At the r2SCAN+U level, K4NpPu3O8 [R-3m] shows a site moments (Np) of 3.37 μB. According to r2SCAN+U, double perovskite OsCuSr2O6 has a site moments (Cu) of -0.65 μB and a site moments (Os) of 0.84 μB. According to DFT (r2SCAN), TlCrIrO6 [P312] has a site moments (Cr) of 1.94 μB, a site moments (Ir) of -0.87 μB and a site moments (O) of -0.17 μB. At the DFT (r2SCAN) level, tetragonal Co3B [I-4, No. 82] shows a site moments (B) of -0.10 μB. According to DFT (r2SCAN), tetragonal CrCu3S4 [I-42m, No. 121] has a site moments (Cr) of 1.87 μB and a site moments (S) of -0.11 μB. At the DFT (r2SCAN) level, HfCo2Ga5 [I4/mmm] shows a site moments (Co) of 0.44 μB. According to DFT (r2SCAN), cubic Co21W2B6 [Fm-3m, No. 225] has a site moments (W) of -0.13 μB and a site moments (B) of -0.07 μB. According to DFT (r2SCAN), trigonal RhAgAsO6 [P-31c, No. 163] has a site moments (Ag) of 0.33 μB. At the DFT (r2SCAN) level, tetragonal AlZn4Ni15 [P4/mmm, No. 123] shows a site moments (Al) of -0.03 μB. At the DFT (r2SCAN) level, orthorhombic Ru6CrV5 [Cmmm, No. 65] shows a site moments (Cr) of 2.89 μB. At the DFT (r2SCAN) level, tetragonal Zn4Pt5Rh [P4/mmm, No. 123] shows a site moments (Rh) of 1.12 μB. According to r2SCAN+U, Na2InCrF8 [Cmmm] has a site moments (Cr) of 2.38 μB. According to DFT (r2SCAN), EuCu4P3 [P4/mmm] has a site moments (Eu) of 6.70 μB. According to r2SCAN+rVV10, rhombohedral ScCe3Rb4Se8 [R-3m, No. 166] has a site moments (Ce) of 1.01 μB. At the r2SCAN+U level, orthorhombic FeCoFrF6 [Imma, No. 74] shows a site moments (Co) of -2.61 μB and a site moments (Fe) of 4.07 μB. At the r2SCAN+U level, cubic Ni7LuO12 [Im-3, No. 204] shows a site moments (O) of -0.10 μB. According to DFT (r2SCAN), rhombohedral PuNa2CsF6 [R3, No. 146] has a site moments (Pu) of 4.36 μB. According to DFT (r2SCAN), Pd4Pt [R-3m] has a site moments (Pt) of 0.39 μB. According to DFT (r2SCAN), MgCo [P4/nmm] has a site moments (Mg) of -0.03 μB and a site moments (Co) of 1.93 μB. At the r2SCAN+U level, triclinic NpCeNa2Cl8 [P-1, No. 2] shows a site moments (Ce) of 0.99 μB and a site moments (Np) of 3.68 μB. According to r2SCAN+U, triclinic V5MnMgO12 [P1, No. 1] has a site moments (Mn) of 4.10 μB. At the DFT (r2SCAN) level, AcMnOsGe2 [I-4m2] shows a site moments (Ac) of -0.08 μB, a site moments (Mn) of 3.34 μB, a site moments (Os) of -0.18 μB and a site moments (Ge) of -0.06 μB. According to r2SCAN+U, YTiSi2O7 [C2] has a site moments (Ti) of 0.72 μB. According to DFT (r2SCAN), orthorhombic VCoS2 [Pnma, No. 62] has a site moments (Co) of -1.65 μB and a site moments (V) of 1.58 μB. At the DFT (r2SCAN) level, cubic Mn2CuSe2S2 [F-43m, No. 216] shows a site moments (Mn) of 3.61 μB, a site moments (Se) of -0.15 μB and a site moments (S) of -0.07 μB. At the DFT (r2SCAN) level, tetragonal Ga2Ru2Y [I4/mmm, No. 139] shows a site moments (Y) of -0.04 μB. According to DFT (r2SCAN), tetragonal Zn2Rh5U [I4/mmm, No. 139] has a site moments (U) of -0.27 μB. According to DFT (r2SCAN), cubic In2Y6N [Fm-3m, No. 225] has a site moments (Y) of 0.03 μB. According to r2SCAN+U, Ni2FeO2(BO3) [Pbam] has a site moments (Fe) of 3.96 μB. According to DFT (r2SCAN), orthorhombic NiNbTi [Fddd, No. 70] has a site moments (Ti) of 0.22 μB, a site moments (Nb) of -0.07 μB and a site moments (Ni) of -0.04 μB. At the DFT (r2SCAN) level, orthorhombic Pb3Pt3GdCe2 [Amm2, No. 38] shows a site moments (Ce) of 1.00 μB and a site moments (Gd) of 7.09 μB. According to DFT (r2SCAN), rhombohedral Mn12LaC6 [R-3m, No. 166] has a site moments (La) of -0.10 μB and a site moments (C) of 0.09 μB.